r2SCAN+D3(BJ) predicts that TaS2 (R-3m, rhombohedral) has a K_0 of 48 GPa.

MACE-MPA-0 (machine-learned potential) gives Mg2ScZn (P4mm, tetragonal) a K_0 of 46 GPa.

DFT-LDA predicts that Al3GaSb4 (P-43m) has a K_0 of 57 GPa.

DFT (PBEsol) predicts that La2FeCoCGe2 (Cm, monoclinic) has a K_0 of 99 GPa.

r2SCAN meta-GGA predicts that Gd3Ag3SiGe2 (P-6, hexagonal) has a K_0 of 88 GPa.

r2SCAN meta-GGA gives HfNbCS (P-6m2, hexagonal) a K_0 of 194 GPa.

DFT (PBEsol) gives chalcopyrite CdSiSb2 a K_0 of 51 GPa.

DFT (PBEsol) gives BaSrGeO4 (P21/m, monoclinic) a K_0 of 57 GPa.

PET-OMAD-S+D3(BJ) (machine-learned potential) predicts that B5P2AsSb2 (Imm2, orthorhombic) has a K_0 of 137 GPa.

r2SCAN meta-GGA gives ordered Hf1.5Zr0.5O (C2/m, monoclinic) a K_0 of 178 GPa.

DFT (PBEsol) gives cubic BaZrO3 (Pm-3m) a K_0 of 163 GPa.

DFT (PBEsol) predicts that AgAu3Sb4Te4 (Cm, monoclinic) has a K_0 of 44 GPa.

r2SCAN meta-GGA gives Ru3Co2Ni (P3m1, trigonal) a K_0 of 261 GPa.

HSE06+D3 predicts that Sb4TeSe3Br4 (P3m1) has a K_0 of 16 GPa.

SevenNet-0 (machine-learned potential) predicts that Ti4RhAg (P4/mmm) has a K_0 of 131 GPa.

DFT (PBEsol) predicts that Ta2Mo3 (R-3m, rhombohedral) has a K_0 of 253 GPa.